SCAN predicts that ZrTa2HfSi4 (space group #25) (+3% biaxial strain in the (001) plane, other dimensions held) has a mean density of states in a window of roughly ±0.2 eV centred on EF of 0.400 states/eV per atom.